Formula; Case; Functional; Remark; Result
Hf0.25Zr0.75O2:Sc (Pca2₁, 12.5% cation-site substitution, 3.12% of O sites vacant for charge balance); stress-free, one quasi-random Zr21Hf7Sc4O62 cell, uniform polarization reversal through the tetragonal structure; DFT (r2SCAN); not checked against measurements; "energy of the switched state referenced to the as-built state, dopants staying on the same sites 4.8 meV per formula unit; half the switched polarization along c 39.9 μC/cm2"
Pca2_1 ZrO2:Sc with 6.25% Sc on the cation sublattice and 1.56% compensating plus 3.12% uncompensated V_O on the O sublattice; stress-free, one quasi-random Zr30Sc2O61 cell, uniform polarization reversal with the polar and spacer layers swapping roles; DFT (LDA); not checked against measurements; "energy of the switched state referenced to the as-built state, dopants staying on the same sites 15.8 meV per formula unit; half the switched polarization along c 55.4 μC/cm2"
polar orthorhombic (Pca21) HfO2 with Y on 6.25% of the cation sites and V on 6.25% of the cation sites; stress-free, one quasi-random Hf28Y2V2O64 cell, uniform polarization reversal with the polar and spacer layers swapping roles; DFT (r2SCAN); not checked against measurements; "energy of the switched state referenced to the as-built state, dopants staying on the same sites -0.6 meV per formula unit; half the switched polarization along c 41.3 μC/cm2"
polar orthorhombic Hf0.25Zr0.75O2 (space group 29) with a cation-site Ge fraction of 3.12%; stress-free, one quasi-random Zr24Hf7GeO64 cell, uniform polarization reversal with the polar and spacer layers swapping roles; r2SCAN+rVV10; not checked against measurements; "energy of the switched state referenced to the as-built state, dopants staying on the same sites 0.6 meV per formula unit; half the switched polarization along c 49.1 μC/cm2"
polar orthorhombic (Pca21) HfO2 with Sc on 12.5% of the cation sites and Mo on 6.25% of the cation sites; stress-free, one quasi-random Hf26Sc4Mo2O64 cell, uniform polarization reversal with the polar and spacer layers swapping roles; DFT (LDA); not checked against measurements; "energy of the switched state referenced to the as-built state, dopants staying on the same sites 0.4 meV per formula unit; half the switched polarization along c 55.0 μC/cm2"
polar orthorhombic (Pca21) HfO2 with Ca on 3.12% of the cation sites and Mo on 3.12% of the cation sites; stress-free, one quasi-random Hf30CaMoO64 cell, uniform polarization reversal with the polar and spacer layers swapping roles; DFT (r2SCAN); not checked against measurements; "energy of the switched state referenced to the as-built state, dopants staying on the same sites 0.7 meV per formula unit; half the switched polarization along c 50.9 μC/cm2"
Pca2_1 HfO2:La with 6.25% La on the cation sublattice and 1.56% compensating plus 3.12% uncompensated V_O on the O sublattice; stress-free, one quasi-random Hf30La2O61 cell, uniform polarization reversal with oxygen crossing the cation planes, through Pbcm; DFT (PBEsol); "not checked against measurements; an electronic state is unsure"; energy of the switched state referenced to the as-built state, dopants staying on the same sites 7.0 meV per formula unit
Pca21 Hf0.5Zr0.5O2 with S replacing 6.25% of the anions; stress-free, one quasi-random Hf16Zr16O60S4 cell, uniform polarization reversal with the polar and spacer layers swapping roles; DFT (LDA); not checked against measurements; "energy of the switched state referenced to the as-built state, dopants staying on the same sites 87.9 meV per formula unit; half the switched polarization along c 62.9 μC/cm2"